formula, symmetry, system, theory, remark, isotropic ¹³⁹La hyperfine coupling a [MHz], axial ¹³⁹La hyperfine coupling b (A∥ = a + 2b) [MHz]
hexagonal La2O3, P-3m1, "Hf on La's site next to interstitial O, charge 0, spin 1/2, about Cs symmetry, nucleus: La with 7 O at 2.33 to 2.92 Å, 5.27 Å from the atom with the most spin", r2SCAN on HSE06 geometries, this charge is never the stable one; the isotropic part lacks core polarization, -6.17, 0.55